Simulation summary

compound & case & method & remark & result \\
\hline
CH3C(C)O(ads) → CH3CO(ads) + C(ads) on Rh(111) & - & rev-vdW-DF2 & - & d(C–C) at the saddle point for the bond being cleaved 1.96 Å; abs(ν_imag) at the TS, rigid slab 351 1/cm; net QTAIM charge on the adsorbate in the transition state -0.53 e; E_ZPE(TS) − E_ZPE(IS) -0.05 eV \\
splitting of CH2CNCH2* into CH2NC* and CH2* on the CoSi2(111) surface with silicon as the outermost layer & - & rev-vdW-DF2 & - & d(C–C) at the saddle point for the bond being cleaved 2.01 Å; abs(ν_imag) at the TS, rigid slab 156 1/cm; net QTAIM charge on the adsorbate in the transition state -2.02 e; E_ZPE(TS) − E_ZPE(IS) -0.05 eV \\
the reaction CHCHCHCCH* → CHCHCH* + CHC* on Si-terminated NiSi2(111) & - & rev-vdW-DF2 & - & d(C–C) at the saddle point for the bond being cleaved 2.31 Å; abs(ν_imag) at the TS, rigid slab 310 1/cm; net QTAIM charge on the adsorbate in the transition state -2.87 e; E_ZPE(TS) − E_ZPE(IS) -0.11 eV \\
the reaction CHCCH* → CHC* + CH* on Si-terminated PtSi(011) (axes b < a < c) & - & rev-vdW-DF2 & - & d(C–C) at the saddle point for the bond being cleaved 2.21 Å; abs(ν_imag) at the TS, rigid slab 332 1/cm; net QTAIM charge on the adsorbate in the transition state -1.55 e; E_ZPE(TS) − E_ZPE(IS) -0.12 eV \\
the reaction CHCO* → CH* + CO* on Mo(321) & - & rev-vdW-DF2 & the saddle has no imaginary mode on a rigid slab & d(C–C) at the saddle point for the bond being cleaved 2.42 Å; net QTAIM charge on the adsorbate in the transition state -1.74 e; E_ZPE(TS) − E_ZPE(IS) -0.07 eV \\
conversion of adsorbed cyclo[CCCHCHCH] to adsorbed CHCHCHCC on NiSi(111) terminated by both Ni and Si & - & rev-vdW-DF2 & the surface itself rearranges & d(C–C) at the saddle point for the bond being cleaved 2.09 Å; abs(ν_imag) at the TS, rigid slab 524 1/cm; net QTAIM charge on the adsorbate in the transition state -2.59 e; E_ZPE(TS) − E_ZPE(IS) -0.10 eV \\
reaction C2H2* → 2 CH* on N-terminated ε-TaN(10-11) & - & rev-vdW-DF2 & a much lower path may exist & d(C–C) at the saddle point for the bond being cleaved 2.51 Å; abs(ν_imag) at the TS, rigid slab 144 1/cm; net QTAIM charge on the adsorbate in the transition state -0.88 e; E_ZPE(TS) − E_ZPE(IS) -0.06 eV \\
surface step CHCHC(ads) → CHC(ads) + CH(ads) on CsCl-structured RuSi(110) with mixed Ru/Si termination & - & rev-vdW-DF2 & - & d(C–C) at the saddle point for the bond being cleaved 2.09 Å; abs(ν_imag) at the TS, rigid slab 441 1/cm; net QTAIM charge on the adsorbate in the transition state -1.98 e; E_ZPE(TS) − E_ZPE(IS) -0.12 eV \\
dissociation step *CHCHO → *HCO + *CH on the (110) facet of W & - & rev-vdW-DF2 & - & d(C–C) at the saddle point for the bond being cleaved 1.95 Å; abs(ν_imag) at the TS, rigid slab 400 1/cm; net QTAIM charge on the adsorbate in the transition state -1.69 e; E_ZPE(TS) − E_ZPE(IS) -0.05 eV \\
C2* → 2 C* on the Ir(111) surface & - & rev-vdW-DF2 & - & d(C–C) at the saddle point for the bond being cleaved 2.25 Å; abs(ν_imag) at the TS, rigid slab 232 1/cm; net QTAIM charge on the adsorbate in the transition state -0.74 e; E_ZPE(TS) − E_ZPE(IS) -0.03 eV \\
dissociation step *CH2C(O)O → *CH2 + *CO2 on the (0001) facet of Ru & - & rev-vdW-DF2 & - & d(C–C) at the saddle point for the bond being cleaved 1.89 Å; abs(ν_imag) at the TS, rigid slab 411 1/cm; net QTAIM charge on the adsorbate in the transition state -0.88 e; E_ZPE(TS) − E_ZPE(IS) -0.14 eV \\
conversion of adsorbed cyclo[CCHCHCHCH] to adsorbed CHCHCHCHC on RhAl(110) terminated by both Al and Rh & - & rev-vdW-DF2 & the saddle has no imaginary mode on a rigid slab & d(C–C) at the saddle point for the bond being cleaved 2.51 Å; net QTAIM charge on the adsorbate in the transition state -1.29 e; E_ZPE(TS) − E_ZPE(IS) -0.09 eV \\
the reaction CHCCHCHC* → CCHCHC* + CH* on Si-terminated C49-TiSi2(021) (axes a < c < b) & - & rev-vdW-DF2 & the barrier may be too low, as DFT didn't follow the whole path & d(C–C) at the saddle point for the bond being cleaved 2.32 Å; abs(ν_imag) at the TS, rigid slab 52 1/cm; net QTAIM charge on the adsorbate in the transition state -3.80 e; E_ZPE(TS) − E_ZPE(IS) -0.09 eV \\
dissociation step *CCHCHCHCCHC → *CCHCHCHC + *CHC on the (111) facet of Ni & - & rev-vdW-DF2 & - & d(C–C) at the saddle point for the bond being cleaved 1.98 Å; abs(ν_imag) at the TS, rigid slab 252 1/cm; net QTAIM charge on the adsorbate in the transition state -1.30 e; E_ZPE(TS) − E_ZPE(IS) -0.08 eV \\
dissociation of CH2CHC* into CH2* and CHC* on the Co/Si-terminated CoSi(100) surface precovered with 15.4 Si atoms per nm² & supercell area of 1.17 nm² & rev-vdW-DF2 & the barrier may be too high, as the path starts above the reactants' lowest state & d(C–C) at the saddle point for the bond being cleaved 2.15 Å; abs(ν_imag) at the TS, rigid slab 304 1/cm; net QTAIM charge on the adsorbate in the transition state -2.91 e; E_ZPE(TS) − E_ZPE(IS) -0.12 eV \\
CHC(ads) → CH(ads) + C(ads) on Pt(111) & - & rev-vdW-DF2 & - & d(C–C) at the saddle point for the bond being cleaved 1.52 Å; abs(ν_imag) at the TS, rigid slab 175 1/cm; net QTAIM charge on the adsorbate in the transition state -0.39 e; E_ZPE(TS) − E_ZPE(IS) -0.01 eV \\